{"compound": "amorphous InGaZnO4", "system": "O atom (bonded to 1 In, 1 Ga and 1 Zn; 2.82 Å from the defect) at interstitial H (charge -1; as a hydroxyl; nearest metals Zn at 2.4 Å, Ga at 2.5 Å, Ga at 2.5 Å, In at 2.7 Å and Zn at 3.2 Å)", "method": "HSE06 on r2SCAN geometries", "remark": "such values missed their lab check; a learned potential made the glass; metals trap two of the electrons, and in HSE06 such forms are almost never as stable as charge +1; includes a lasting rearrangement of the glass", "¹⁷O quadrupolar coupling constant C_Q [MHz]": 5.33}